CaMgSi2O6 (amorphous), reaction Ca-O + H2O → Ca-OH + H-O of one molecule with one Ca-O bond, at one 2.24 Å bond picked for a low transition state, with the attacked Ca bonded to 5 O, and the leaving O to 1 Si, 1 Mg and 1 Ca at angles of 99° and 107° to the bond, with the molecule beside it, before it reacts | r²SCAN+rVV10 (remark: a learned potential made the glass; other bonds change too) | Bader charge on Ca at the site of attack 1.61 e | net atomic charge of the leaving O from Bader analysis -1.59 e | QTAIM charge of the molecule's O atom -1.38 e | Bader charge q(H) of the transferred atom 0.64 e